DFT results

## fcc Ir (space group Fm-3m), (110) surface
r2SCAN results
surface energy: 3.1 J m⁻²

## Pa2SbAs (space group R-3m)
r²SCAN+rVV10 results
magnetic moment: 0.0 μB/atom

## NaInTe2 (space group R-3m), carriers: electrons, per-atom: 0.1
r2SCAN results
T_c at 0.1 e/atom electron doping (r2SCAN): 0.4 K
superconducting critical temperature T_c at an electron doping of 0.1 per atom (anisotropic theory, r2SCAN): 0.5 K
electron-phonon coupling strength calculated with r2SCAN for 0.1 added electrons per atom: 0.41
α²F-weighted log-average phonon energy from r2SCAN with 0.1 excess electrons per atom: 8.7 meV

## (230)-oriented TiCdAg2S4 surface (space group Pmn2_1, No. 31)
r²SCAN+rVV10 results
surface energy: 0.4 J m⁻²

## PbZn2Pt2O8 (space group Pnnm)
r2SCAN results
bulk elastic modulus: 167 GPa

## Tl2PbS2 (space group R-3m)
r²SCAN+rVV10 results
mean atomic volume: 28 Å3/atom

## In8Pb2Sn (space group R-3m)
r2SCAN results
magnetic moment: 0.0 μB/atom

## GaIn2SiSe3 (space group P-3m1, No. 164)
HSE06+D3 results
magnetic moment: 0.0 μB/atom

## Sn2Nb4TaZr (space group P-4m2, No. 115)
r2SCAN results
ρ: 9.52 g/cm³
cohesive energy: 5.92 eV per atom
DOS(E_F): 1.496 per eV per atom

## FeLaF6 (space group R-3, No. 148)
HSE06, on the structure from r²SCAN+U, of the electrons alone, at long wavelengths results
refractive index (RI): 1.659
birefringence Δn: 0.053

## SnAl2O5 (space group C2/c, No. 15), temperature: 300, grain: 20
r2SCAN results
r2SCAN BTE lattice thermal conductivity along c at 300 K: 13.74 W/m·K

## Cu2MoO4 (space group P2/c)
r²SCAN+U results
magnetic moment: 0.0 μB/atom